PBEsol ΔSCF on r2SCAN geometries run on beta-trisilicon tetranitride, Ge_N center, charge +3, on the N site with 3 Si at 1.73 to 1.74 Å, atom: N with 4 Si at 1.85 to 1.87 Å, 4.5 Å from the defect (remark: such values missed their lab check) finished: N 1s core-level shift relative to the same site in the perfect crystal = 2.81 eV, ΔE_B(N 1s) relative to the perfect-crystal N site average = 2.90 eV
PBEsol ΔSCF on HSE06 geometries run on SiO2/Si3N4, N atom (bonded to 1 H at 1.01 Å and 2 Si at 1.70 to 1.74 Å; 5.1 Å from the defect's centre; 2.9 Å into the amorphous Si3N4 from the interface) at an N vacancy (charge -3; 5.8 Å into the amorphous Si3N4 from the interface) in a stack (remark: atoms' shifts narrowly missed their lab check; one small model of the interface; atoms move off their sites) finished: N 1s chemical shift from the average binding energy in the bulk-like region of the amorphous Si3N4 in the absence of the defect = -0.33 eV, initial-state term of the N 1s XPS chemical shift, measured from the mean peak position within the amorphous Si3N4 layer of the model without the defect = -0.72 eV, ΔBE(N 1s), final-state component, w.r.t. avg. BE inside defect-free a-Si3N4 = 0.39 eV
PBEsol ΔSCF on r2SCAN geometries run on HfZrO4 in Pc, N on O's site, polar orthorhombic phase, Hf and Zr in alternate (001) planes, charge +3, on the O site with 2 Zr at 2.04 to 2.16 Å and 1 Hf at 2.13 Å, atom: N with 2 O at 1.45 to 1.46 Å, 1 Zr at 2.18 Å and 2 Hf at 2.19 to 2.78 Å, part of the defect (remark: such values missed their lab check) finished: N 1s core-level binding energy shift relative to substitutional N on the O site in charge state -1 = 5.99 eV
PBEsol ΔSCF on r2SCAN+rVV10 geometries run on bare Ru(0001), N atom (bonded to 2 C, and to Ru of the surface) of intact adsorbed 1,2,4-triazole, coverage 0.99 per nm² (remark: not checked against measurements) finished: core-level N 1s binding-energy shift (relative to N bonded to 2 C in gaseous triazole, after adding the adsorbate-free surface's work function) = -1.41 eV
PBEsol ΔSCF on r2SCAN+rVV10 geometries run on dried a-SiO2 with strained, exposed Si atoms and 1.4 free OH groups per nm², N atom (bonded to 3 C, and to Si of the surface) of intact adsorbed NEt3, adsorbed at an areal density of 0.69/nm² (remark: not checked against measurements; one small patch, and a learned potential made the glass; the surface is metastable, as it has a lower form) finished: core-level N 1s binding-energy shift (relative to N bonded to 3 C in gaseous NEt3) = 2.39 eV
HSE06 ΔSCF on r2SCAN+rVV10 geometries run on hydroxylated monoclinic HfO2(-111) surface (2.3 terminal OH/nm², 2.3 bridging OH/nm²), N atom (in C6H18HfN3; bonded to 2 C and Hf) of the adsorbed product of the step O-H* + HfCp(NMe2)3 → O-Hf(NMe2)3* + CpH, adsorbed at an areal density of 0.76/nm² (remark: not checked against measurements; the product may have lower forms) finished: N 1s CLS (reference: N bonded to 2 C and 1 Hf in CpHf(NMe2)3 gas) = -0.23 eV
PBEsol ΔSCF on r2SCAN+rVV10 geometries run on clean AlN(10-10) slab, N atom (in C4H12NSi; bonded to 2 C and Si, and to Al of the surface) of reacted SiMe3(NMe2) (split into C4H12NSi (on Al and N) and CH3 (on Al)), adsorbed at an areal density of 1.08/nm² (remark: not checked against measurements; other products may be lower) finished: binding-energy offset of the N 1s XPS peak from that of N bonded to 2 C and one Si in gas-phase N-(trimethylsilyl)dimethylamine = 0.99 eV
HSE06 ΔSCF run on Si3N4 on the polar faces of Al0.25Ga0.75N, N atom (bonded to 3 Si at 1.61 to 1.73 Å; 3.4 Å from the defect's centre; 5.6 Å into the amorphous Si3N4 from the interface at the N face (000-1) of Al0.25Ga0.75N) at an N vacancy (charge 0; spin moment 1 μB; 3.4 Å into the amorphous Si3N4 from the interface at the metal face (0001) of Al0.25Ga0.75N) in a stack (remark: atoms' shifts narrowly missed their lab check; one small model of the interface; the mean of any spin-split line) finished: ΔBE (N 1s, same atom, with defect minus without) = -0.58 eV
r2SCAN ΔSCF on r2SCAN+rVV10 geometries run on clean Ir(111), N atom (in C4H10NSi; bonded to 2 C and Si) of reacted SiH3(NEt2) (split into C4H10NSi (on Ir) and 3 × H (on Ir)), adsorbed at an areal density of 0.98/nm² (remark: not checked against measurements; other products may be lower) finished: core-level N 1s binding-energy shift (relative to N bonded to 2 C and Si in gaseous SiH3(NEt2), after adding the adsorbate-free surface's work function) = -0.24 eV, initial-state part of the N 1s shift (relative to N bonded to 2 C and Si in gaseous SiH3(NEt2), after adding the adsorbate-free surface's work function) = 1.89 eV, final-state (screening) part of the N 1s shift (relative to N bonded to 2 C and Si in gaseous SiH3(NEt2), after adding the adsorbate-free surface's work function) = -2.13 eV
HSE06 ΔSCF on r2SCAN geometries run on BN in F-43m, Si on B's site next to a vacancy of N, charge +2, atom: N with 3 B at 1.56 to 1.59 Å and 1 Si at 1.74 Å, 1.7 Å from the defect (remark: such values missed their lab check) finished: N 1s binding energy shift with respect to the pristine bulk = 1.26 eV
PBEsol ΔSCF on HSE06 geometries run on Si3N4 on Si(111), N atom (bonded to 1 H at 1.02 Å and 2 Si at 1.70 to 1.73 Å; 0.9 Å into the amorphous Si3N4 from the interface) in a stack (remark: atoms' shifts narrowly missed their lab check; one small model of the interface) finished: N 1s chemical shift from the average binding energy in the bulk-like region of the amorphous Si3N4 = -0.45 eV, initial-state (IS) term of the N 1s core-level shift (CLS) with the mean line inside the amorphous Si3N4 taken as zero = -0.27 eV, final-state part of the N 1s CLS (vs. a-Si3N4 interior mean) = -0.18 eV
HSE06 ΔSCF on r2SCAN+rVV10 geometries run on pristine anatase TiO2(101), N atom (in C6H18HfN3; bonded to 2 C and Hf) of the adsorbed product of the step Hf(NMe2)4 → Hf(NMe2)3* + NMe2*, adsorbed at an areal density of 0.86/nm² (remark: not checked against measurements; the product may have lower forms) finished: N 1s core-level shift with respect to N bound to 2 C and Hf in gas-phase Hf(NMe2)4 = 0.32 eV